Calculated properties

## diamond cubic elemental silicon, platinum at a substitutional site adjacent to boron at a substitutional site, charge 0, spin 1/2, about C3v symmetry, nucleus: Si with 3 Si at 2.37 to 2.39 Å and 1 Pt at 2.38 Å, 3.9 Å from the atom with the most spin, mean of 3 alike
PBEsol on HSE06 geometries results
remark: the isotropic part lacks core polarization
Fermi-contact hyperfine coupling a for silicon-29: -16.0 MHz
anisotropic ²⁹Si hyperfine constant b (A∥ = a + 2b): -2.31 MHz

## beta-trisilicon tetranitride, interstitial titanium atom, charge 0, spin 1, about Ci symmetry, nucleus: Si with 4 N at 1.74 to 1.76 Å, 2.71 Å from the atom with the most spin, mean of 2 alike
DD-PBE0 on HSE06 geometries results
remark: this charge is never the stable one; the isotropic part lacks core polarization
Fermi-contact hyperfine coupling a for silicon-29: 11.2 MHz
anisotropic ²⁹Si hyperfine constant b (A∥ = a + 2b): 1.09 MHz

## 4H-SiC (P63mc), interstitial H next to interstitial H, 4H polytype, charge -1, spin 1/2, about C1 symmetry, nucleus: Si with 1 H at 1.81 Å and 4 C at 1.89 to 1.94 Å, 3.88 Å from the atom with the most spin
DD-PBE0 on HSE06 geometries results
remark: this charge is never the stable one; the isotropic part lacks core polarization
Fermi-contact hyperfine coupling a for silicon-29: -65.5 MHz
anisotropic ²⁹Si hyperfine constant b (A∥ = a + 2b): -4.44 MHz